[r²SCAN on HSE06 geometries] IGZO (InGaZnO4) [P2/m], substitutional S impurity at the O site (S_O), Ga and Zn ordered in rows, charge +1, spin 1/2, on the O site with 2 Ga and 2 Zn at a mean 2.03 Å, about Cs symmetry, nucleus: In with 6 O at 2.14 to 2.24 Å, 4.64 Å from the atom with the most spin, mean of 2 alike (remark: this charge is never the stable one; the isotropic part lacks core polarization): indium-115 isotropic HFC constant = -28.4 MHz, ¹¹⁵In dipolar hyperfine coupling T (A∥ = A_iso + 2T) = 0.71 MHz
[HSE06 on r²SCAN geometries] amorphous indium gallium zinc oxide with an atomic ratio of In:Ga:Zn = 1:3:2, H atom (neighbours In at 1.82 Å (which has 4 O); nearest O at 2.70 and 2.73 Å) at interstitial H (charge -1; as H on metal; nearest metals In at 1.8 Å, Ga at 2.7 Å, Ga at 2.7 Å, Zn at 2.8 Å and Zn at 2.9 Å) (remark: such values missed their lab check, which had only other elements; a learned potential made the glass; usually not the lowest form at this charge): ²H quadrupole coupling C_Q (eQV_zz/h) = 0.046 MHz, EFG asymmetry parameter η = 0.01
[B2GP-PLYP-D3(BJ)//ωB97X-D3(BJ)] gas-phase dissociation Al(NEtMe2) → Al + NEtMe2 (remark: not checked against measurements): bond dissociation energy (BDE) at 0 K = 0.67 eV
[RPBE//rev-vdW-DF2] RhCl(PF3)2 adsorbed on Rh(111) precovered with 5.7 NH per nm², 1.57 nm² cell (remark: the same calculation in rev-vdW-DF2 missed its lab check on clean surfaces; it may split as it lands): change in adsorbate binding energy from the clean surface (positive = weakened, negative = strengthened) = 0.27 eV
[DFT-r2SCAN] Ge-site-doped SiGe (F-43m) with 8.7×10²⁰ Sb atoms per cm³ (3.7% of that sublattice), ordered alloy, periodic array of neutral dopants, at the undoped r2SCAN lattice, no spin-orbit coupling (remark: not checked against measurements): electron Fermi energy (EF − Ec) from the unperturbed host band structure at the same carrier concentration = 0.260 eV, density of states at EF with the host bands unperturbed and EF shifted to give the same electron concentration = 5.3e+21 per eV per cm³
[HSE06 on r²SCAN geometries] amorphous ternary oxide containing gallium and zinc in a mole ratio of 2 to 1, O atom (bonded to 2 Ga and 1 Zn; 3.52 Å from the defect) at an O vacancy (charge 0; the missing O was bonded to 3 Ga; nearest metals Ga at 1.4 Å, Ga at 1.6 Å, Ga at 2.3 Å, Zn at 3.2 Å and Ga at 3.3 Å) (remark: such values missed their lab check; a learned potential made the glass): ¹⁷O NMR quadrupolar coupling parameter C_Q = 6.27 MHz
[LAK + Boltzmann transport with a constant mean free path] TiRuSi (titanium ruthenium silicide) [Pnma], r2SCAN structure, axes b < a < c (remark: not checked against measurements): orbital magnetoresistance with the field perpendicular to the current (three-axis average, field × mean free path = 100 T nm) = 1.7 %, orbital magnetoresistance with the field perpendicular to the current (three-axis average, field × mean free path = 1000 T nm) = 66 %, orbital Δρ/ρ (B ∥ I, three-axis average, Bℓ = 100 T nm) = 0.47 %, orbital Δρ/ρ (B ∥ I, three-axis average, Bℓ = 1000 T nm) = 8.1 %
[optB88-vdW//r²SCAN+rVV10] OH-terminated amorphous Al2O3 (7.2 OH nm⁻²), bis(tert-butylimido)bis(dimethylamido)molybdenum adsorbed on a full inhibitor layer of ethanol (bound by EtOH + OH* → C2H5O* + H2O; 5.4 per nm²), 1.11 nm² cell (remark: not checked against measurements; crowded by its periodic images; one patch of a glass that a learned potential made; the slab has a lower form): E_ads of the molecule (negative = bound) = -1.20 eV
[DFT-PBEsol] zirconium disilicide (ZrSi2) [Cmcm], random distribution of silicon vacancies, 11.8 per 100 lattice sites, or 18% of the Si sites: density of states at the Fermi level = 0.44 states/(eV atom)
[B2GP-PLYP-D3(BJ)//ωB97X-D3(BJ)] gas-phase dissociative ionization e⁻ + TaF5(NMe3) → TaF4(NMe3)⁺ + F + 2 e⁻ (remark: not checked against measurements): thermodynamic energy threshold E_thr at 0 K = 12.34 eV
[r²SCAN + spin-orbit coupling] C15 NaPt2 [Fd-3m], r2SCAN structure: ballistic-limit conductance per cross-sectional area, current crossing the (001) plane = 0.544 ×10¹⁵ S/m², ballistic-limit conductance per cross-sectional area, current crossing the (110) plane = 0.542 ×10¹⁵ S/m², ballistic-limit conductance per cross-sectional area, current crossing the (111) plane = 0.520 ×10¹⁵ S/m²
[PBE0-D3(BJ)] gas-phase reaction SnH3(NEtMe) → SnH4 + MeN=CHMe: magnitude of the imaginary vibrational frequency at the first-order saddle point = 1053 cm-1, interatomic distance between carbon and hydrogen in the transition state, for the bond that breaks = 1.516 Å, interatomic distance between tin and nitrogen in the transition state, for the bond that breaks = 2.340 Å, Sn···H separation in the TS structure for the nascent bond = 1.957 Å
[DFT (LDA)] Co at the Σ7 (21-30)[0001] symmetric tilt grain boundary in hcp Ru, substituting for Ru, 1.64 solute atoms per nm² (remark: the functionals differ on the solute's moment): local magnetic moment on the Co solute = 0.68 Bohr magnetons
[transition-state theory with Eckart tunneling on PW6B95-D3(BJ)//ωB97X-D3(BJ)] reaction MoOCl3(g) + SiH3N(CH3)2(g) → MoO(N(CH3)2)Cl2(g) + SiH3Cl(g) (remark: not checked against measurements; overstated, as the saddle lies below the reactants): log₁₀ of the second-order rate constant (cm³ molecule⁻¹ s⁻¹) in the infinite-pressure limit at 100 °C = -13.0, log₁₀ of the second-order rate constant (cm³ molecule⁻¹ s⁻¹) in the infinite-pressure limit at 200 °C = -13.6, log₁₀ of the second-order rate constant (cm³ molecule⁻¹ s⁻¹) in the infinite-pressure limit at 300 °C = -14.0, log₁₀ of the second-order rate constant (cm³ molecule⁻¹ s⁻¹) in the infinite-pressure limit at 400 °C = -14.3
[r²SCAN+rVV10//rev-vdW-DF2] *HCHO → *HCO + *H on C54-TiSi2(111) (Si-terminated) (remark: not checked against measurements): reaction energy with each species adsorbed separately = 0.32 eV
[harmonic transition-state theory on rev-vdW-DF2] SiClF2_ad → SiClF_ad + F_ad on PtSi (011) (Si-terminated, axes b < a < c) (remark: this method missed its lab check on barriers): log10(k1/s⁻¹), forward step, T = 200 °C = 6.1, log10(k1/s⁻¹), forward step, T = 300 °C = 7.3, log10(k1/s⁻¹), forward step, T = 400 °C = 8.0, log10 kb (s⁻¹ per site, unit coverages) at 300 °C = 5.5
[PBEsol + Boltzmann transport] bcc Mo(111) with one adsorbed N atom per cell, 155 Å² surface cell (remark: the same calculation in r2SCAN missed its lab check): drift-momentum loss fraction 1 − p on electron scattering (specular = 0) = 0.901, surface-scattering contribution to the resistivity–thickness product per surface, thick-film limit = 10.14 μΩ cm nm, diffuse scattering cross section per defect = -8.5 Å², ρt (defective) − ρt (clean), scaled to an areal defect density of 1 nm⁻² = -0.95 μΩ cm nm
[r²SCAN+rVV10] a shorted capacitor of tetragonal (P4mm) PbTiO3 (001) between RuO2-ended SrRuO3(001) electrodes, 17 cation planes thick, ending in PbO, cubic perovskite SrRuO3 strained to fit the film, abrupt single-domain model, with Sr in place of all the outermost cations at its top interface, polarized away from the top interface, planes counted from the interface that the polarization points away from (remark: not checked against measurements): N(EF) in cation plane 1 = 0.021 per eV per cation, N(EF) in cation plane 2 = 0.0093 per eV per cation, N(EF) in cation plane 3 = 0.0018 per eV per cation, N(EF) in cation plane 4 = 0.00023 per eV per cation, N(EF) in cation plane 5 = 6.8e-05 per eV per cation, N(EF) in cation plane 6 = 1e-05 per eV per cation
[scalar-relativistic Hartree-Fock] homonuclear pair of neutral arsenic atoms in isolation, lowest electronic state found, relative to the separate atoms (remark: not checked against measurements): E_int at R = 0.6 Å = 978.6 eV, E_int at R = 0.7 Å = 560.1 eV, E_int at R = 0.8 Å = 318.0 eV, E_int at R = 0.9 Å = 190.2 eV, E_int at R = 1 Å = 119.0 eV, E_int at R = 1.1 Å = 76.61 eV
[HSE06 on r²SCAN geometries] amorphous ternary oxide containing gallium and zinc in a mole ratio of 1 to 5, Zn atom (bonded to 4 O; 3.20 Å from the defect) at an O vacancy (charge +2; the missing O was bonded to 1 Ga and 2 Zn; nearest metals Zn at 2.0 Å, Ga at 2.0 Å, Zn at 2.5 Å, Zn at 3.2 Å and Ga at 3.2 Å) (remark: such values missed their lab check; a learned potential made the glass): ⁶⁷Zn NQCC (C_Q) = 26.0 MHz
[ωB97M-V/C-PCM//B3LYP-D4 with no outer waters] anation of aqueous [CoF3(H2O)3] by F⁻ to give [CoF4(H2O)2]⁻ and H2O (remark: the same calculation in ωB97M-V/SMD missed its lab check): binding constant expressed as log10 K at 25 °C = 13.3
[DFT-r2SCAN] wurtzite indium nitride, substitutional Cu impurity at the In site (Cu_In): net atomic charge of Cu from Bader analysis, defect charge state +2 = 0.81 e, net atomic charge of Cu from Bader analysis, defect charge state +1 = 1.09 e, net atomic charge of Cu from Bader analysis, defect charge state 0 = 1.05 e
[HSE06-D3(BJ) on r²SCAN+rVV10 geometries] stack of two oppositely oriented HfS2 monolayers in the AbC CbA arrangement, at -2% biaxial strain, sites lettered from the bottom, anions in capitals (remark: not checked against measurements; sensitive to the layer spacing, which this method didn't relax): relative energy ΔE (reference: AbC AcB stacking) = 94.99 meV per unit cell
[transition-state theory on CCSD(T)//PBE0-D3(BJ)] the gas-phase reaction Y(iPr)3 → YH(iPr)2 + propene (remark: not checked against measurements; the saddle lies below the separated products): common logarithm of the unimolecular rate coefficient in the high-pressure limit (s⁻¹), 200 °C = 5.9, common logarithm of the unimolecular rate coefficient in the high-pressure limit (s⁻¹), 300 °C = 7.1, common logarithm of the unimolecular rate coefficient in the high-pressure limit (s⁻¹), 400 °C = 8.0
[PBEsol ΔSCF on r²SCAN+rVV10 geometries] α-cristobalite SiO2(101) surface with 4.9 single silanol groups per nm², Al atom (in C2H6AlO; bonded to O and C, and to 2 O of the surface) of the adsorbed product of the step O-AlEt2* + H2O → O-AlEt(OH)* + C2H6 (earlier: AlEt3 monomer binds at O-H and loses Et as C2H6), coverage 0.61 per nm² (remark: not checked against measurements; the product may have lower forms): Al 2p3/2 core-level shift relative to Al bonded to 3 C in gas-phase AlEt3 = 0.51 eV
[harmonic transition-state theory on rev-vdW-DF2] decomposition of adsorbed CNC to adsorbed CN and adsorbed atomic carbon on the Co(0001) surface (remark: this method missed its lab check on barriers): log10(k1/s⁻¹), forward step, T = 200 °C = 8.4, log10(k1/s⁻¹), forward step, T = 300 °C = 9.4, log10(k1/s⁻¹), forward step, T = 400 °C = 10.0, log10 kb (s⁻¹ per site, unit coverages) at 300 °C = 3.3
[r²SCAN+rVV10] cation-codoped polar orthorhombic HfO2 containing In (3.12% of cation sites) and Nb (3.12% of cation sites), stress-free, one quasi-random Hf30InNbO64 cell (remark: not checked against measurements): bulk modulus K (VRH) = 224 GPa, arithmetic mean of the Voigt and Reuss shear moduli = 119 GPa
[PW6B95-D3(BJ)//ωB97X-D3(BJ)] metathesis reaction IrF6 + TiCl4 → IrClF5 + TiCl3F in the gas phase (remark: not checked against measurements; strong spin-orbit coupling is left out): enthalpy of activation at 298 K relative to the separated reactants on the quartet path = 70.8 kJ mol⁻¹
[ωB97M-V//PBE0-D3(BJ)] the gas-phase reaction Se(NEtMe)2 + H2O → Se(NEtMe)(OH) + HNEtMe (remark: not checked against measurements): reaction enthalpy at 298 K = 20.9 kJ mol⁻¹, reaction Gibbs free energy at 298 K and 1 bar = 11 kJ mol⁻¹, reaction Gibbs free energy at 500 K and 1 bar = 2 kJ mol⁻¹, reaction Gibbs free energy at 700 K and 1 bar = -6 kJ mol⁻¹
[DFT-r2SCAN] amorphous indium gallium zinc oxide with an atomic ratio of In:Ga:Zn = 1:2:1, 9 non-hydroxyl O atoms (those within 4 Å of the defect) at interstitial H (charge +1; as a hydroxyl; nearest metals Ga at 2.4 Å, Ga at 2.4 Å, Zn at 2.4 Å, Ga at 2.7 Å and Zn at 2.9 Å) (remark: not checked against measurements; a learned potential made the glass; without the cell's charged background, about 0.2 eV higher per unit of positive charge): mean O 1s ΔBE (initial state, same atoms, defective minus defect-free) = 0.15 eV
[ωB97M-V without VV10//ωB97X-D3(BJ)] gaseous BCpCl2, name: dichloro(cyclopentadienyl)borane (remark: not checked against measurements): static electronic polarizability (αxx + αyy + αzz)/3 = 14.4 Å3
[ωB97X-D3(BJ)] gaseous FeCl2(CO)3⁺, sextet, cation of: tricarbonyldichloroiron (remark: a ground state's spin is unsure): vibrational zero-point energy = 0.660 eV